{"compound": "Sc3CoAg2", "space_group": "P4/mmm", "method": "PBEsol", "enthalpy of formation [eV per atom]": -0.31}